Simulation summary

| Compound | Symmetry | Functional | net magnetic moment μ [μ_B/atom] |
|---|---|---|---|
| Mg2HfTiN4 | R-3m | PBEsol | 0.00 |